[DFT-r2SCAN] hexagonal Zr4PN2S [#187]: formation energy = -1.74 eV per atom
[DFT-r2SCAN] tetragonal intermetallic CrRh4 [#87]: formation energy = -0.09 eV per atom
[DFT-r2SCAN] cubic intermetallic TaFeNiAl [#216]: formation energy = -0.37 eV per atom
[DFT-r2SCAN] orthorhombic intermetallic Y6Ru5Zn [#65]: formation energy = -0.34 eV per atom
[DFT-r2SCAN] tetragonal intermetallic Ca5Mg2Zn2Ga [#127]: formation energy = -0.16 eV per atom
[DFT-r2SCAN] Sc2PdZn6 [C2/m]: formation energy = -0.38 eV per atom
[DFT-r2SCAN] triclinic ordered Ge0.4375Si0.5625 [#1]: formation energy = 0.01 eV per atom
[DFT-r2SCAN] Y3Pt4Ga2 [C2/m]: formation energy = -1.14 eV per atom
[r2SCAN+rVV10] rhombohedral Cs4ThNp3Se8 (cesium thorium neptunium selenide) [#166]: formation energy = -1.80 eV per atom
[DFT-r2SCAN] tetragonal intermetallic SrZn4Sn3 [#123]: formation energy = -0.19 eV per atom
[DFT-r2SCAN] Sr2GaRuO6 [C2/m]: formation energy = -2.29 eV per atom
[r2SCAN+U+rVV10] trigonal NiIrCl6 (nickel iridium chloride) [#163]: formation energy = -0.77 eV per atom
[r2SCAN+rVV10] C4H14CoN2O6P2 [C2/c]: formation energy = -0.78 eV per atom
[r2SCAN+U] Sr4FeNbO8 [Cmmm]: formation energy = -2.99 eV per atom
[DFT-r2SCAN] monoclinic intermetallic V2Ni6Ir [#12]: formation energy = -0.21 eV per atom
[r2SCAN+U] orthorhombic Na2HgNiF7 (sodium mercury nickel fluoride) [#74]: formation energy = -2.27 eV per atom
[DFT-r2SCAN] TaPtSi [Pnma]: formation energy = -0.76 eV per atom
[DFT-r2SCAN] CaNiCu2 [R-3m]: formation energy = -0.10 eV per atom
[r2SCAN+rVV10] trigonal ordered NiSe0.5S1.5 [#164]: formation energy = -0.35 eV per atom
[DFT-r2SCAN] orthorhombic Y3ScS6 (yttrium scandium sulfide) [#58]: formation energy = -2.35 eV per atom
[DFT-r2SCAN] monoclinic Ca2ZnOsO6 (calcium zinc osmium oxide) [#14]: formation energy = -2.16 eV per atom
[DFT-r2SCAN] cubic Ti3InH (titanium indium hydride) [#221]: formation energy = -0.34 eV per atom
[DFT-r2SCAN] Ca2Cu3AgSn4 [P-4m2]: formation energy = -0.30 eV per atom
[DFT-r2SCAN] Na3Li4Sn2 [P-3m1]: formation energy = -0.31 eV per atom